We ran HISS on an O vacancy with 2 H atoms added near the interface between orthorhombic HfO2(100) and amorphous SiO2 (in o-HfO2, 0.3 Å away from interface 1) (remark: one site in one model; the passivant doesn't stay bonded at the defect; includes a wider rearrangement of the stack; its depth differs with its charge; the same calculation in HSE06 missed its lab check) and found that its transition level above valence band of orthorhombic HfO2 (+4/+2) is 3.54 eV.